1. NbVC (space group I-42d): HSE12s volume per atom 12.4 A^3/atom
2. Ag8CuNi (space group Cmmm): HSE12s mean density of states in a window of roughly ±0.4 eV centred on E_F 0.248 states/eV per atom